Relaxed structures from a DFT study of interstitial H near the interface of HfO2 on Ge(001)

They can include metastable forms and reference structures, such as a clean host or a free molecule. Learned potentials proposed many of the starting structures, and made any amorphous part.

A periodic cell (Ge88H5Hf37O86, charge -1), relaxed in r2SCAN:
216
Lattice="11.3521 0 0 0 11.3521 0 -0.0988 -0.4446 27.7928" pbc="T T T"
Ge 2.749 0.123 0.405
Ge 11.052 8.878 0.412
Ge 8.19 5.548 0.512
Ge 5.87 7.992 0.476
Ge 11.159 3.119 0.596
Ge 8.72 0.075 0.663
Ge 5.145 3.274 0.685
Ge 3.331 5.04 0.714
H 10.115 4.235 0.858
Ge 9.851 7.071 1.66
Ge 7.079 9.843 1.704
Ge 1.349 10.014 1.846
Ge 4.208 1.385 1.902
Ge 1.506 4.115 2.003
Ge 4.229 6.951 1.958
Ge 10.075 1.472 2.071
Ge 6.971 4.14 2.05
Ge -0.011 5.675 3.175
Ge 2.763 8.49 3.214
Ge 8.494 8.458 3.222
Ge 5.667 11.262 3.199
Ge 0.031 -0.049 3.438
Ge 2.81 2.673 3.447
Ge 8.487 2.769 3.39
Ge 5.665 5.644 3.462
Ge 7.06 1.297 4.717
Ge 9.922 4.279 4.701
Ge 1.372 7.056 4.668
Ge 4.229 9.879 4.668
Ge 9.889 9.854 4.723
Ge 4.223 4.167 4.79
Ge 7.104 7.098 4.767
Ge 1.407 1.34 4.891
Ge 8.479 -0.08 6.145
Ge 2.784 5.628 6.115
Ge 11.322 8.438 6.127
Ge 5.641 8.487 6.146
Ge 2.857 -0.098 6.205
Ge 5.666 2.736 6.152
Ge 11.31 2.829 6.175
Ge 8.513 5.664 6.167
Ge 7.085 4.187 7.544
Ge 4.205 7.035 7.542
Ge 4.274 1.344 7.611
Ge 9.887 1.363 7.564
Ge 1.407 4.23 7.585
Ge 9.934 7.049 7.606
Ge 1.392 9.828 7.567
Ge 7.078 9.88 7.585
Ge 5.628 5.597 8.941
Ge -0.03 -0.085 8.955
Ge 5.685 -0.076 9.025
Ge 2.837 2.789 8.985
Ge 8.5 2.8 8.994
Ge -0.006 5.622 9.016
Ge 2.784 8.412 8.999
Ge 8.518 8.488 9.01
Ge 1.397 1.334 10.336
Ge 7.061 7.027 10.324
Ge 7.106 1.366 10.415
Ge 4.229 4.218 10.44
Ge 9.963 4.178 10.425
Ge 4.219 9.836 10.376
Ge 1.361 7.039 10.479
Ge 9.945 9.892 10.483
Ge 8.527 5.679 11.732
Ge 2.794 -0.077 11.751
Ge 0.027 2.687 11.821
Ge 5.669 2.763 11.816
Ge 5.621 8.385 11.757
Ge 8.571 0.033 11.879
Ge 2.734 5.575 11.881
Ge -0.004 8.472 11.972
Ge 7.278 4.096 13.105
Ge 7.046 9.912 13.065
Ge 4.153 1.367 13.172
Ge 4.192 6.974 13.237
Ge 1.319 4.144 13.316
Ge 9.891 7 13.346
Ge 1.48 9.93 13.344
Ge 10.041 1.343 13.421
Ge 5.897 5.628 14.293
Ge 5.505 -0.176 14.437
Ge 10.8 5.094 14.543
Ge 8.184 8.358 14.533
Ge 9.102 3.293 14.582
Ge 3.187 8.732 14.63
Ge 2.614 2.54 14.693
O 6.762 7.212 14.689
Ge 0.259 0.075 14.918
O 4.388 9.996 15.235
O 1.472 1.337 15.532
H 6.319 0.487 15.563
O 5.862 5.173 16.003
H 11.248 5.341 15.972
O 3.534 2.83 16.129
O 2.595 8.438 16.227
O 7.986 8.798 16.24
O 8.66 3.002 16.271
O 10.882 10.775 16.348
O 3.013 5.61 16.371
O 8.469 5.918 16.661
Hf 6.574 7.092 16.846
O 0.032 7.888 17.01
O 4.951 8.037 17.191
O 4.32 0.525 17.343
Hf 1.84 6.885 17.436
O 8.094 0.474 17.499
O 5.766 3.001 17.512
Hf 7.478 4.154 17.468
O 2.08 10.624 17.529
Hf 3.972 4.371 17.57
Hf 4.024 9.789 17.572
Hf 2.418 1.287 17.732
O 0.265 5.614 17.905
Hf 6.211 1.075 17.968
O 2.186 3.308 18.123
Hf 0.252 9.686 18.054
Hf 9.835 6.677 18.177
Hf 8.17 9.793 18.152
O 6.102 10.259 18.159
O 5.834 5.591 18.352
Hf 9.737 1.515 18.538
O 7.584 7.69 18.514
O 0.491 1.168 18.58
O 9.851 8.579 18.796
O 2.795 5.65 18.912
O 1.873 8.306 18.903
O 9.854 10.858 18.878
O 8.031 2.691 18.962
O 10.461 3.449 18.962
O 8.325 5.233 18.955
Hf 0.896 4.264 19.312
O 3.953 9.867 19.587
O 2.88 1.099 19.755
O 5.755 0.935 19.863
O 4.239 3.733 19.875
Hf 6.773 6.424 19.92
O 7.729 10.144 20.119
O 0.616 10.193 20.064
O 10.261 6.095 20.169
Hf 9.078 4.009 20.462
O 5.942 8.138 20.5
O 10.072 1.362 20.613
Hf 5.738 10.219 20.605
Hf 1.002 0.833 20.679
O 1.241 2.854 20.832
Hf 2.417 9.081 20.773
Hf 4.434 2.061 20.909
Hf 3.396 5.399 20.877
O 1.253 5.425 21.034
Hf 9.541 10.396 20.991
O 7.872 5.446 21.314
O 3.343 7.329 21.338
O 5.373 5.756 21.459
O 10.464 3.895 21.927
Hf 11.01 6.7 21.947
O 9.53 8.573 21.902
O 8.063 3.005 22.018
O 2.017 10.82 22.01
O 4.165 9.527 22.053
O 5.42 0.318 22.226
O 0.896 8.301 22.165
O 8.351 0.129 22.333
O 10.904 -0.136 22.373
O 3.187 1.749 22.449
Hf 5.162 7.744 22.399
O 5.339 3.144 22.498
O 3.041 4.39 22.581
Hf 1.029 3.817 22.672
Hf 6.788 4.484 22.714
O 6.743 9.219 22.692
Hf 9.702 1.841 22.766
Hf 3.641 -0.111 23.318
O 9.546 6.429 23.349
O 6.768 6.69 23.363
O 0.341 2.041 23.469
O 0.631 5.658 23.54
Hf 0.591 9.879 23.479
Hf 8.38 8.186 23.635
Hf 6.813 -0.191 23.743
Hf 3.88 3.183 24.01
O 4.589 7.445 24.314
O 9.499 3.372 24.408
O 10.309 9.062 24.443
O 2.418 9.914 24.359
O 9.157 0.945 24.587
O 5.011 10.388 24.606
O 6.614 1.632 24.726
O 1.905 3.647 24.738
O 7.348 4.521 24.662
O 3.201 1.376 24.876
O 4.84 4.701 24.902
O 7.944 9.851 24.891
O 0.231 -0.135 25.141
Hf 9.365 5.357 25.054
Hf 6.071 6.275 25.285
Hf 1.215 1.656 25.433
Hf 1.45 5.699 25.457
O 8.128 6.965 25.456
Hf 3.686 8.847 25.541
Hf 8.162 2.451 25.596
O 2.171 7.51 25.64
Hf 9.68 10.638 25.593
O 10.985 5.697 26.163
O 5.256 7.795 26.615
O 11.118 2.449 26.657
O 8.514 4.161 26.867
H 0.205 8.054 26.861
O 8.445 0.62 26.983
O 2.534 5.001 26.993
H 5.518 2.455 27.059
O 1.819 0.894 27.278
O 3.514 9.809 27.303
O 6.692 6.076 27.628
O 9.817 9.811 27.591

A periodic cell (Ge88H5Hf37O86, charge -1), relaxed in r2SCAN:
216
Lattice="11.3521 0 0 0 11.3521 0 -0.0988 -0.4446 27.7928" pbc="T T T"
H 0.413 5.568 0.32
Ge 0.306 2.448 0.463
Ge 3.357 4.949 0.489
Ge 8.174 5.509 0.548
Ge 5.886 7.929 0.512
Ge 11.111 8.718 0.515
Ge 2.658 0.077 0.66
Ge 5.114 3.143 0.683
Ge 8.844 11.249 0.715
Ge 1.112 4.587 1.331
Ge 7.086 9.784 1.732
Ge 9.807 7.018 1.751
Ge 4.204 6.837 1.899
Ge 6.936 4.066 2.039
Ge 1.321 9.883 2.003
Ge 4.146 1.389 2.055
Ge 10.133 1.368 2.114
Ge 11.276 5.602 3.21
Ge 5.665 11.212 3.208
Ge 2.592 2.825 3.298
Ge 2.801 8.371 3.26
Ge 8.463 8.418 3.274
Ge 8.508 2.72 3.365
Ge 5.62 5.556 3.466
Ge 0.06 11.248 3.573
Ge 7.088 1.233 4.707
Ge 9.948 4.175 4.743
Ge 1.387 6.945 4.686
Ge 4.262 9.8 4.69
Ge 4.168 4.044 4.751
Ge 7.087 7.01 4.77
Ge 9.888 9.782 4.774
Ge 1.52 1.337 4.897
Ge 5.681 2.695 6.123
Ge 2.818 5.543 6.126
Ge -0.005 8.363 6.139
Ge 0.005 2.738 6.203
Ge 8.526 5.596 6.171
Ge 5.665 8.418 6.172
Ge 2.891 11.195 6.219
Ge 8.494 11.222 6.168
Ge 7.089 4.134 7.544
Ge 4.214 6.976 7.549
Ge 4.314 1.301 7.609
Ge 9.904 1.313 7.579
Ge 1.42 4.188 7.605
Ge 9.944 6.997 7.615
Ge 1.416 9.775 7.568
Ge 7.096 9.834 7.602
Ge 5.653 5.563 8.949
Ge -0.006 -0.13 8.954
Ge 5.726 -0.099 9.037
Ge 2.872 2.757 8.985
Ge 8.519 2.768 8.989
Ge 0.013 5.595 9.032
Ge 2.808 8.368 8.998
Ge 8.542 8.452 9.027
Ge 1.417 1.308 10.319
Ge 7.076 6.997 10.345
Ge 7.149 1.35 10.435
Ge 9.964 4.157 10.418
Ge 4.255 9.801 10.351
Ge 4.261 4.194 10.452
Ge 1.388 7.022 10.489
Ge 9.973 9.87 10.496
Ge 2.841 -0.101 11.696
Ge 0.04 2.685 11.789
Ge 5.713 2.752 11.831
Ge 8.541 5.651 11.754
Ge 5.644 8.38 11.771
Ge 8.62 0.027 11.907
Ge 2.765 5.569 11.886
Ge 0.034 8.471 11.982
Ge 4.176 1.34 13.12
Ge 7.068 9.92 13.082
Ge 7.296 4.091 13.168
Ge 1.336 4.125 13.272
Ge 4.195 6.993 13.26
Ge 9.922 6.995 13.337
Ge 1.541 9.959 13.311
Ge 10.099 1.375 13.438
Ge 5.903 5.661 14.308
Ge 5.52 -0.154 14.443
Ge 10.854 5.1 14.527
Ge 8.228 8.366 14.527
Ge 2.708 2.591 14.611
Ge 9.15 3.31 14.635
O 6.79 7.243 14.72
Ge 3.201 8.77 14.653
Ge 0.421 0.178 14.875
O 4.397 10.039 15.274
H 6.299 0.551 15.567
O 1.641 1.404 15.579
O 3.857 3.232 15.712
H -0.047 5.381 15.947
O 5.855 5.267 16.042
O 2.549 8.531 16.244
O 8.078 8.832 16.248
O 2.994 5.782 16.26
O 11.032 10.796 16.253
O 8.753 3.056 16.352
O 8.467 5.969 16.691
Hf 6.603 7.156 16.866
O -0.053 7.948 17.056
O 4.96 8.092 17.207
Hf 4.042 4.498 17.345
O 4.288 0.651 17.41
Hf 1.83 6.94 17.421
O 8.057 0.605 17.521
O 5.793 3.078 17.5
Hf 7.504 4.211 17.487
Hf 4.073 9.85 17.595
O 2.101 10.646 17.604
Hf 2.363 1.264 17.929
O 2.322 3.319 17.873
O 0.26 5.672 17.916
Hf 6.18 1.174 18.032
Hf 0.27 9.758 17.975
O 6.136 10.355 18.016
Hf 8.128 9.911 18.09
Hf 9.824 6.78 18.204
O 5.825 5.678 18.372
O 7.633 7.776 18.531
O 0.449 1.347 18.621
Hf 9.692 1.618 18.572
O 9.902 10.919 18.653
O 2.845 5.652 18.79
O 1.9 8.364 18.888
O 8.001 2.777 19.02
O 10.432 3.555 18.971
O 8.284 5.309 18.984
O 9.925 8.664 19.033
Hf 0.976 4.197 19.13
O 4.069 9.908 19.62
O 5.761 0.927 19.944
O 2.804 1.076 19.901
O 4.206 3.7 19.941
Hf 6.768 6.491 19.95
O 0.573 10.311 20.023
O 10.181 6.193 20.117
O 7.83 10.24 20.11
Hf 9.083 4.154 20.486
O 10.018 1.402 20.643
O 5.987 8.207 20.566
O 1.185 2.911 20.741
Hf 2.443 9.142 20.724
Hf 9.776 10.035 20.712
O 1.28 5.41 20.846
Hf 3.389 5.426 20.776
Hf 5.835 10.273 20.789
Hf 0.869 0.904 20.895
Hf 4.404 2.047 20.974
O 3.328 7.378 21.264
O 7.804 5.495 21.365
O 5.33 5.793 21.471
O 9.422 8.411 21.846
O 10.468 4.394 21.932
Hf 10.914 6.652 21.915
O 0.819 8.306 21.971
O 8.091 3.104 22.051
O 4.127 9.568 22.076
O 1.926 10.837 22.071
O 10.742 10.967 22.284
O 5.325 0.352 22.36
Hf 5.083 7.767 22.416
O 8.105 0.247 22.511
O 3.114 1.773 22.5
Hf 0.968 3.936 22.507
O 3.009 4.426 22.514
O 5.307 3.08 22.582
Hf 9.415 1.664 22.695
O 6.665 9.296 22.736
Hf 6.694 4.522 22.784
O 0.28 1.924 23.009
Hf 3.545 -0.123 23.389
O 0.822 5.849 23.429
O 9.541 6.441 23.418
O 6.729 6.774 23.356
Hf 0.585 9.731 23.412
Hf 8.34 8.185 23.641
Hf 6.704 -0.184 23.919
Hf 3.727 3.245 23.968
O 2.442 9.674 24.235
O 4.557 7.503 24.344
O 9.6 3.376 24.446
O 10.317 8.939 24.41
O 1.637 3.62 24.538
O 4.889 4.759 24.612
O 9.627 0.903 24.652
O 7.36 4.655 24.672
O 4.902 10.486 24.747
O 2.841 1.351 24.885
O 7.035 1.56 24.939
O 8.005 9.887 24.898
Hf 0.837 1.667 25.001
O 0.388 -0.322 25.093
Hf 9.301 5.366 25.073
Hf 6.065 6.322 25.277
Hf 1.464 5.713 25.357
O 8.084 7.045 25.468
Hf 3.623 8.839 25.641
Hf 9.798 10.487 25.616
Hf 8.633 2.285 25.826
O 2.171 7.473 25.834
O 11.018 5.692 26.038
O 10.928 2.206 26.593
O 2.835 4.761 26.605
O 5.233 7.814 26.67
O 8.638 0.44 27.024
O 8.654 4.114 26.956
H 0.344 7.87 27.014
H 5.501 2.312 27.066
O 3.283 9.977 27.247
O 6.699 6.027 27.597
O 9.925 9.649 27.614
O 1.486 0.873 27.671

A periodic cell (Ge88H5Hf37O86, charge +1), relaxed in r2SCAN:
216
Lattice="11.3521 0 0 0 11.3521 0 -0.0988 -0.4446 27.7928" pbc="T T T"
Ge 11.029 8.851 0.398
Ge 8.174 5.533 0.516
Ge 5.893 7.984 0.484
Ge 2.667 0.101 0.565
Ge 8.722 0.06 0.638
Ge 0.468 2.554 0.626
Ge 5.164 3.266 0.68
Ge 3.39 5.058 0.673
Ge 9.821 7.066 1.662
Ge 7.088 9.84 1.71
Ge 4.21 1.412 1.928
Ge 1.29 9.939 1.911
Ge 10.081 1.451 2.045
Ge 1.561 4.201 2.03
Ge 4.25 6.951 1.965
Ge 6.964 4.144 2.067
Ge 11.296 5.67 3.176
Ge 2.774 8.462 3.244
Ge 8.49 8.455 3.24
Ge 5.664 11.251 3.2
Ge 8.516 2.793 3.375
Ge 0.016 -0.052 3.478
Ge 2.831 2.712 3.488
Ge 5.665 5.641 3.486
Ge 7.086 1.286 4.696
Ge 9.934 4.266 4.73
Ge 1.373 7.024 4.673
Ge 4.234 9.873 4.683
Ge 4.25 4.174 4.835
Ge 7.107 7.093 4.784
Ge 9.882 9.836 4.751
Ge 1.419 1.345 4.899
Ge 2.785 5.615 6.142
Ge 11.328 8.42 6.135
Ge 2.864 -0.099 6.214
Ge 8.476 -0.092 6.159
Ge 5.7 2.725 6.158
Ge 11.321 2.815 6.198
Ge 8.517 5.659 6.181
Ge 5.644 8.48 6.163
Ge 4.291 1.337 7.615
Ge 9.885 1.352 7.575
Ge 1.411 4.219 7.61
Ge 7.098 4.18 7.561
Ge 4.205 7.031 7.558
Ge 9.938 7.041 7.621
Ge 1.397 9.82 7.57
Ge 7.077 9.871 7.604
Ge -0.03 -0.097 8.96
Ge 5.688 -0.081 9.039
Ge 2.851 2.779 8.996
Ge 8.506 2.791 9.009
Ge -0.008 5.613 9.031
Ge 5.631 5.588 8.951
Ge 2.785 8.409 9.009
Ge 8.519 8.476 9.026
Ge 1.399 1.325 10.338
Ge 7.063 7.009 10.343
Ge 7.109 1.362 10.43
Ge 9.962 4.171 10.441
Ge 4.222 9.829 10.383
Ge 4.24 4.208 10.455
Ge 1.36 7.034 10.485
Ge 9.946 9.885 10.493
Ge 2.795 -0.086 11.749
Ge 0.029 2.684 11.824
Ge 5.683 2.758 11.839
Ge 8.522 5.657 11.761
Ge 5.62 8.377 11.763
Ge 8.571 0.026 11.89
Ge 2.735 5.57 11.88
Ge -0.009 8.461 11.978
Ge 7.045 9.901 13.072
Ge 4.155 1.355 13.169
Ge 7.287 4.079 13.162
Ge 4.187 6.967 13.238
Ge 1.321 4.142 13.314
Ge 1.479 9.922 13.334
Ge 10.042 1.344 13.424
Ge 9.889 6.99 13.357
Ge 5.882 5.624 14.307
Ge 5.494 -0.195 14.438
Ge 8.177 8.346 14.54
Ge 9.132 3.28 14.641
Ge 10.815 5.094 14.556
Ge 3.172 8.721 14.627
Ge 2.62 2.539 14.675
O 6.751 7.206 14.707
Ge 0.261 0.072 14.894
O 4.378 9.976 15.239
O 1.476 1.332 15.521
H 6.308 0.468 15.566
O 5.817 5.186 16.025
H 11.266 5.359 15.979
O 3.526 2.833 16.125
O 2.559 8.448 16.227
O 7.979 8.791 16.252
O 10.873 10.777 16.32
O 8.747 2.987 16.359
O 2.972 5.62 16.358
O 8.44 5.908 16.68
Hf 6.552 7.095 16.857
O -0.026 7.9 17.028
O 4.922 8.03 17.21
O 4.291 0.51 17.312
Hf 1.806 6.89 17.43
O 8.045 0.488 17.472
O 5.772 3.006 17.497
Hf 7.485 4.161 17.482
Hf 3.967 4.394 17.541
O 2.049 10.636 17.539
Hf 3.981 9.779 17.559
Hf 2.398 1.304 17.679
Hf 6.166 1.073 17.926
O 0.233 5.639 17.941
Hf 0.218 9.703 18.028
O 2.178 3.321 18.104
Hf 8.146 9.808 18.136
Hf 9.801 6.714 18.205
O 6.08 10.249 18.192
O 5.822 5.596 18.372
Hf 9.702 1.554 18.477
O 7.589 7.688 18.522
O 0.475 1.2 18.555
O 9.834 10.896 18.805
O 2.784 5.671 18.895
O 1.848 8.324 18.894
O 9.834 8.615 18.868
O 8.026 2.704 18.998
O 10.448 3.464 18.985
O 8.312 5.237 18.982
Hf 0.891 4.261 19.292
O 3.93 9.879 19.576
O 2.862 1.116 19.727
O 5.737 0.954 19.833
O 4.226 3.753 19.845
Hf 6.768 6.421 19.931
O 0.531 10.199 20.067
O 7.744 10.157 20.114
O 10.219 6.125 20.196
Hf 9.056 4.002 20.479
O 5.942 8.143 20.505
Hf 0.978 0.85 20.616
O 10.069 1.353 20.589
Hf 5.742 10.222 20.554
Hf 2.401 9.089 20.746
Hf 4.411 2.069 20.849
O 1.251 2.862 20.837
Hf 3.395 5.425 20.847
Hf 9.587 10.376 20.918
O 1.238 5.433 21.027
O 7.833 5.415 21.344
O 3.331 7.348 21.332
O 5.357 5.774 21.484
O 10.453 3.884 21.939
Hf 10.99 6.742 21.935
O 9.546 8.568 21.909
O 4.163 9.532 22.034
O 2.007 10.839 21.968
O 8.065 2.998 22.089
O 5.444 0.298 22.195
O 0.896 8.327 22.155
O 8.362 0.119 22.311
O 10.886 -0.124 22.373
O 5.349 3.134 22.432
Hf 5.16 7.755 22.4
O 3.242 1.735 22.472
O 3.05 4.38 22.539
Hf 1.024 3.872 22.632
Hf 9.681 1.811 22.728
O 6.75 9.212 22.706
Hf 6.753 4.49 22.763
Hf 3.662 -0.15 23.257
O 0.374 2.043 23.434
O 9.552 6.426 23.357
O 6.783 6.7 23.387
Hf 0.588 9.889 23.448
O 0.649 5.71 23.542
Hf 8.386 8.2 23.627
Hf 6.835 -0.177 23.698
Hf 3.915 3.174 23.935
O 4.593 7.476 24.331
O 2.409 9.904 24.317
O 10.328 9.072 24.448
O 9.581 3.353 24.484
O 9.112 0.952 24.569
O 4.998 10.399 24.597
O 6.57 1.659 24.694
O 1.925 3.676 24.678
O 7.424 4.504 24.728
O 4.954 4.722 24.697
O 3.129 1.366 24.905
O 7.942 9.852 24.884
Hf 9.387 5.349 25.038
O 0.229 -0.072 25.165
Hf 1.221 1.711 25.239
Hf 6.092 6.317 25.291
Hf 1.517 5.713 25.422
O 8.155 6.962 25.475
Hf 3.685 8.897 25.539
Hf 8.12 2.472 25.574
Hf 9.665 10.643 25.573
O 2.174 7.532 25.679
O 11.067 5.431 26.192
O 5.237 7.834 26.644
O -0.023 2.757 26.742
H 11.128 3.735 26.651
O 2.674 4.96 26.898
H 0.216 8.019 26.863
O 8.479 0.63 26.969
O 8.624 4.078 26.968
H 5.538 2.45 27.051
O 3.347 10.012 27.192
O 1.5 0.963 27.548
O 6.687 6.056 27.594
O 9.82 9.797 27.566

A periodic cell (Ge88H5Hf37O86, charge +1), relaxed in r2SCAN:
216
Lattice="11.3521 0 0 0 11.3521 0 -0.0988 -0.4446 27.7928" pbc="T T T"
Ge 11.003 8.816 0.323
Ge 0.389 2.485 0.428
Ge 5.827 7.987 0.436
Ge 3.199 5.08 0.492
Ge 8.081 5.489 0.506
Ge 8.658 0.033 0.621
Ge 2.66 0.052 0.579
Ge 5.05 3.283 0.592
Ge 9.772 7.038 1.588
Ge 7.034 9.82 1.683
Ge 4.134 6.925 1.85
Ge 4.176 1.414 1.899
Ge 1.457 4.128 1.902
Ge 1.234 9.905 1.879
Ge 10.044 1.447 1.973
Ge 6.854 4.104 2.033
Ge 11.248 5.633 3.096
Ge 2.715 8.435 3.201
Ge 8.448 8.427 3.192
Ge 5.624 11.249 3.173
Ge 8.457 2.768 3.318
Ge 2.764 2.72 3.416
Ge 5.567 5.644 3.41
Ge 11.308 11.291 3.424
Ge 1.316 6.992 4.622
Ge 4.181 9.859 4.637
Ge 7.047 1.273 4.67
Ge 9.875 4.256 4.67
Ge 7.037 7.079 4.723
Ge 9.833 9.824 4.707
Ge 1.367 1.341 4.841
Ge 4.178 4.171 4.784
Ge 5.648 2.728 6.111
Ge 2.73 5.608 6.112
Ge 8.461 5.652 6.128
Ge 11.284 8.406 6.089
Ge 5.599 8.477 6.123
Ge 8.438 11.25 6.132
Ge 2.816 -0.099 6.167
Ge 11.271 2.812 6.15
Ge 9.848 1.349 7.544
Ge 7.053 4.176 7.524
Ge 4.162 7.028 7.522
Ge 1.355 9.814 7.528
Ge 4.246 1.337 7.576
Ge 1.36 4.213 7.58
Ge 9.889 7.034 7.58
Ge 7.033 9.867 7.577
Ge 11.292 -0.096 8.93
Ge 5.594 5.591 8.921
Ge 5.65 -0.074 9.014
Ge 2.812 2.78 8.968
Ge 8.47 2.792 8.98
Ge 11.3 5.615 9.007
Ge 2.751 8.414 8.979
Ge 8.486 8.477 8.998
Ge 1.368 1.326 10.318
Ge 7.031 7.011 10.317
Ge 7.079 1.368 10.413
Ge 4.209 4.21 10.432
Ge 9.925 4.171 10.425
Ge 4.186 9.835 10.364
Ge 1.331 7.039 10.463
Ge 9.919 9.891 10.469
Ge 2.765 -0.075 11.74
Ge 8.483 5.66 11.746
Ge 5.6 8.388 11.743
Ge 0.008 2.689 11.813
Ge 5.656 2.77 11.831
Ge 8.554 0.037 11.876
Ge 2.716 5.579 11.865
Ge -0.027 8.477 11.963
Ge 7.027 9.912 13.059
Ge 4.13 1.361 13.164
Ge 7.249 4.098 13.17
Ge 4.171 6.986 13.225
Ge 1.308 4.147 13.307
Ge 9.866 7 13.326
Ge 1.452 9.947 13.344
Ge 10.022 1.36 13.428
Ge 5.857 5.652 14.332
Ge 5.487 -0.179 14.434
Ge 10.798 5.113 14.537
Ge 8.172 8.364 14.527
Ge 9.112 3.303 14.635
Ge 3.175 8.755 14.612
Ge 2.617 2.552 14.693
O 6.749 7.225 14.733
Ge 0.247 0.107 14.93
O 4.395 9.983 15.259
H 6.3 0.499 15.559
O 1.475 1.357 15.562
H 11.257 5.397 15.954
O 3.557 2.844 16.127
O 5.814 5.222 16.055
O 2.585 8.459 16.217
O 8.018 8.815 16.249
O 8.758 3.02 16.359
O 3.025 5.625 16.362
O 10.873 10.824 16.379
O 8.477 5.939 16.714
Hf 6.595 7.112 16.877
O 0.014 7.954 17.098
O 4.936 8.007 17.273
O 4.308 0.521 17.353
Hf 1.895 6.912 17.44
O 8.086 0.533 17.512
O 5.828 3.024 17.522
Hf 7.555 4.191 17.541
Hf 4.028 4.405 17.533
O 2.081 10.651 17.54
Hf 4.003 9.764 17.587
Hf 2.433 1.316 17.723
Hf 6.185 1.084 17.927
O 0.331 5.667 17.903
O 2.247 3.329 18.139
Hf 0.274 9.758 18.062
Hf 8.179 9.856 18.119
Hf 9.899 6.764 18.223
O 6.12 10.259 18.155
O 5.939 5.594 18.413
Hf 9.742 1.606 18.539
O 7.651 7.732 18.526
O 0.512 1.182 18.616
O 2.878 5.672 18.914
O 1.973 8.353 18.885
O 9.852 10.953 18.913
O 8.123 2.783 19.032
O 10.573 3.516 18.955
O 8.444 5.286 19.019
O 9.884 8.663 18.979
Hf 1.001 4.345 19.312
O 3.974 9.91 19.61
O 5.803 0.95 19.849
O 2.888 1.123 19.788
O 4.29 3.722 19.902
Hf 6.885 6.468 19.947
O 7.753 10.083 20.1
O 0.617 10.186 20.081
O 10.432 6.133 20.16
Hf 9.278 4.091 20.498
O 5.945 8.136 20.524
Hf 5.772 10.218 20.579
Hf 0.961 0.876 20.659
O 10.139 1.62 20.667
Hf 2.429 9.075 20.77
Hf 4.458 2.033 20.884
O 1.304 2.894 20.871
Hf 3.513 5.388 20.9
Hf 9.601 10.131 20.904
O 1.428 5.42 21.082
O 3.406 7.327 21.309
O 8.013 5.53 21.373
O 5.491 5.761 21.473
O 9.501 8.396 21.927
O 8.196 3.048 22.013
O 10.623 4.332 22.033
Hf 11.07 6.559 22.046
O 1.999 10.855 22.025
O 4.151 9.506 22.069
O 8.346 0.033 22.234
O 5.431 0.278 22.213
O 0.903 8.286 22.168
O 10.843 -0.202 22.288
Hf 5.177 7.757 22.412
O 3.277 1.774 22.527
O 5.423 3.158 22.467
Hf 9.595 1.675 22.726
Hf 1.17 3.856 22.682
Hf 6.87 4.495 22.654
O 6.758 9.194 22.706
O 3.224 4.525 22.763
Hf 3.639 -0.175 23.303
O 0.266 2.074 23.403
Hf 0.571 9.853 23.447
O 9.656 6.366 23.539
O 6.734 6.705 23.459
O 0.972 5.731 23.646
Hf 6.846 -0.264 23.705
Hf 8.417 8.084 23.7
Hf 4.082 2.956 24.071
O 4.332 7.162 24.259
O 10.287 9.048 24.437
O 2.376 9.876 24.355
O 8.764 0.816 24.508
O 9.341 3.231 24.47
O 2.08 3.491 24.636
O 5.013 10.266 24.565
O 6.265 1.674 24.675
O 7.163 4.438 24.68
O 3.169 1.212 24.939
Hf 2.626 5.777 24.879
O 7.896 9.723 24.917
O 0.104 -0.074 25.055
O 4.578 4.714 25.139
Hf 1.173 1.696 25.227
Hf 9.329 5.21 25.167
Hf 6.056 6.2 25.333
O 8.101 6.819 25.536
Hf 7.893 2.393 25.578
Hf 3.684 8.898 25.581
Hf 9.598 10.606 25.566
O 2.284 7.506 25.746
O 10.783 5.576 26.405
O 5.284 7.822 26.534
O -0.089 2.535 26.587
H 0.273 5.169 26.651
O 2.33 5.034 26.783
H 0.198 8.003 26.787
O 8.35 0.585 26.937
O 8.393 4.006 26.914
H 5.52 2.392 27.015
O 3.405 9.952 27.237
O 1.525 0.847 27.512
O 9.773 9.785 27.528
O 6.583 6.013 27.597
